[r2SCAN meta-GGA] LiTiS2 [R-3m]: D_calc = 3.04 g cm⁻³, cohesive energy E_c = 4.67 eV atom⁻¹, density of states at the Fermi level = 0.268 per eV per atom
[r2SCAN+rVV10] TiSiSe [P4/nmm]: D_calc = 5.28 g cm⁻³, energy above the convex hull of competing phases = -14 meV atom⁻¹, cohesive energy E_c = 5.12 eV atom⁻¹, density of states at the Fermi level = 0.13 per eV per atom
[DFT (PBEsol)] RuIr2ZnGa2Ge2 [Pnn2]: D_calc = 11.71 g cm⁻³, energy above the convex hull of competing phases = 19 meV atom⁻¹
[r2SCAN+rVV10] HgIn2Se2 [R-3m]: D_calc = 6.33 g cm⁻³, cohesive energy E_c = 2.71 eV atom⁻¹